* bare, unpassivated (101̄0) AlN, F atom (in F4W; bonded to W, and to Al of the surface; one of 2 alike) of reacted WF6 (split into F4W (on Al and N) and 2 × F (on Al)), surface coverage 1.08 nm⁻²: r2SCAN+rVV10 (remark: other products may be lower) length of the F–W bond 2.26 angstrom, adsorbate–substrate bond distance d(F–Al) 1.71 angstrom, height relative to the topmost heavy atom of the surface before adsorption 1.6 angstrom
* bare monoclinic ZrO2(-111), F atom (in F5W; bonded to W; 1.3 Å above the adsorbate-free surface's top heavy atom) of reacted WF6 (split into F5W (on O and Zr) and F (on Zr)), coverage 0.75 per nm²: r2SCAN+rVV10 (remark: other products may be lower) length of the F–W bond 1.86 angstrom